Computed values

isolated neutral Ta–Hg atom pair, energy: CM frame, scattering: classical, potential: repulsive part, state: lowest found; scalar-relativistic Hartree-Fock (remark: not checked against measurements); elastic momentum-transfer cross section Q_m at 100 eV 5.73 Å²; elastic momentum-transfer cross section Q_m at 300 eV 3.74 Å²; elastic momentum-transfer cross section Q_m at 1000 eV 2.23 Å²; elastic momentum-transfer cross section Q_m at 3000 eV 1.31 Å²